First-principles data

crystal & system & method & remark & C_Q (e²qQ/h) of ¹⁷O [MHz] \\
\hline
amorphous InGaZnO4 of low density (4.75 g/cm³) & O atom (bonded to 1 In and 2 Ga; 2.74 Å from the defect) at interstitial H (charge -1; as a hydroxyl; nearest metals Zn at 2.5 Å, In at 2.6 Å, Zn at 2.6 Å, In at 3.0 Å and Zn at 3.0 Å) & HSE06 on r2SCAN geometries & such values missed their lab check; a learned potential made the glass; it may ionize in a larger cell; metals trap two of the electrons, and in HSE06 such forms are almost never as stable as charge +1 & 4.98 \\